Simulation summary

We ran r²SCAN on SrBrCl (P-62m) and found that its average volume per atom is 27.5 A^3/atom.
When SiAsBr (P3m1, no. 156) is calculated with r2SCAN+D4, the average volume per atom is 26.1 A^3/atom.
We ran r²SCAN on CrV₄CN₄ (Amm2, no. 38) and found that its average volume per atom is 8.4 A^3/atom.
When PbBiO (P2₁/m, no. 11) is calculated with rev-vdW-DF2, the average volume per atom is 28.2 A^3/atom.
We ran r2SCAN+rVV10 on Pb₃TeSe₂ (P3̄m1, no. 164) and found that its average volume per atom is 30.6 A^3/atom.
When ThSnPo (P4/nmm, no. 129) is calculated with r2SCAN+rVV10, the average volume per atom is 30.9 A^3/atom.
When LiRuAs (P4/nmm, no. 129) is calculated with r2SCAN+rVV10, the average volume per atom is 16.2 A^3/atom.
When Sc₂TaMoC₄ (R3̄m, no. 166) is calculated with r²SCAN, the average volume per atom is 11.4 A^3/atom.
When RbHgCrO₄ (C2/m, no. 12) is calculated with r2SCAN+rVV10, the average volume per atom is 17.0 A^3/atom.
When Na₃VO₂F₄ (P1, no. 1) is calculated with r2SCAN+rVV10, the average volume per atom is 12.3 A^3/atom.
We ran r²SCAN on LiLuMgN2 (P2/m) and found that its average volume per atom is 11.5 A^3/atom.
When Lu3MgPd4 (Im-3m) is calculated with r²SCAN, the average volume per atom is 19.0 A^3/atom.
When Ti₃Sn₄Ge₂F₂₄ (P2₁/c, no. 14) is calculated with rev-vdW-DF2, the average volume per atom is 14.8 A^3/atom.
We ran r²SCAN on Th₄SbTe₃ (Im3̄m, no. 229) and found that its average volume per atom is 28.8 A^3/atom.
When Cs₂SiTe₃ (C2/m, no. 12) is calculated with r2SCAN+rVV10, the average volume per atom is 43.6 A^3/atom.
We ran r²SCAN on BaAgPS₄ (I4̄, no. 82) and found that its average volume per atom is 25.2 A^3/atom.